DFT results

Within HSE06 on r2SCAN geometries, a Zn atom (neighbours O at 1.88, 1.89 and 1.91 Å; nearest metal Ga at 3.02 Å; 2.06 Å from the defect) at an O vacancy (charge +1; the missing O was bonded to 2 Ga and 1 Zn; nearest metals Ga at 1.8 Å, Zn at 2.1 Å, Ga at 2.5 Å, In at 3.4 Å and In at 3.7 Å) in amorphous InGaZnO₄ with a low mass density of 5.24 g cm⁻³ (remark: a learned potential made the glass; this form is never the stable one in HSE06) is found to have a net s spin on the atom (in its PAW sphere) of 0.002 electrons, a net p spin on the atom (in its PAW sphere) of 0.011 electrons and a net d spin on the atom (in its PAW sphere) of 0.012 electrons.